Computed values

We ran r2SCAN on GaGeSe (space group R-3m) (temperature: 300, carriers: electrons, doping: 19) and found that its longitudinal modulus used as AMSET input is 52 GPa.
We ran strained cells' stresses (r2SCAN+rVV10) on ZnSc2Se4 (space group Fd-3m) (temperature: 300, carriers: electrons, doping: 19) and found that its longitudinal modulus used as AMSET input is 110 GPa.
When Si30BC28N (space group P3) (temperature: 300, carriers: electrons, doping: 19) is calculated with r2SCAN, the longitudinal modulus used as AMSET input is 490 GPa.